Simulation summary

| crystal | system | theory | remark | result |
|---|---|---|---|---|
| non-crystalline SiO2 with 4.1 OH groups per square nanometre and Mo(=NtBu)2(NMe2) grafted onto O by dimethylamine elimination between Mo(=NtBu)2(NMe2)2 and a surface O-H group | reaction Mo(NtBu)2(NMe2)* + H2 → MoH(NtBu)2* + HNMe2, 1.45 nm² supercell, gas pressure 10 Pa | transition-state theory on optB88-vdW//r2SCAN+rVV10 | not checked against measurements; one patch of a glass that a learned potential made; the slab has a lower form | log10 of net reaction events per site per second at 150 °C, disregarding competing reactions -12.1; log10 of net reaction events per site per second at 250 °C, disregarding competing reactions -9.3; log10 of net reaction events per site per second at 350 °C, disregarding competing reactions -7.4; log10 of net reaction events per site per second at 450 °C, disregarding competing reactions -6.0 |
| amorphous Si3N4 with 4.3 NH2 and 4.3 NH per nm², carrying the product of RuO4 → RuO4* (with new covalent bonds) | reaction RuO2(μ-O)2* + H2 → (RuO2(μ-O)2·H2)* (with its H-H bond parted), 1.16 nm² supercell, gas pressure 10 Pa | transition-state theory on r2SCAN+rVV10 | not checked against measurements; a spin crossing wasn't calculated; its edge-sharing tetrahedra may be unusually reactive; one patch of a glass that a learned potential made; the precursor's own reaction is doubtful; the slab has a lower form | log10 of net reaction events per site per second at 150 °C, disregarding competing reactions -5.6; log10 of net reaction events per site per second at 250 °C, disregarding competing reactions -4.1; log10 of net reaction events per site per second at 350 °C, disregarding competing reactions -3.0; log10 of net reaction events per site per second at 450 °C, disregarding competing reactions -2.3 |
| bare Ru(0001) | reaction MoCl5 → MoCl5* (between the inhibitors) at a full inhibitor layer of butanal (bound by butanal → C4H7O* + ½ H2; 3.8 per nm²), 1.57 nm² cell, gas at 10 Pa | transition-state theory on rev-vdW-DF2//r2SCAN+rVV10 | not checked against measurements; from a constrained structure, not a true saddle; the adsorbed precursor is ionized, so this holds only at about one per cell; the product can fall back, so it assumes a further step that takes 1 s; the top may be a constrained point on the way into the layer; with estimated vibrations | log10 of net reaction events per site per second at 250 °C, disregarding competing reactions 0.2; log10 of net reaction events per site per second at 400 °C, disregarding competing reactions -3.0; log10 of net reaction events per site per second at 550 °C, disregarding competing reactions -5.0 |